Compound  Case  Method  Result
CuAl2-type CuIn2  -  PBEsol  E_form -0.02 eV per atom
ZrNBr  2D form, ε_biax = -2% in plane  SevenNet-l3i5+D3(BJ) (machine-learned potential)  lowest ω_opt(Γ) (< 0 if imaginary) 30.81 cm^-1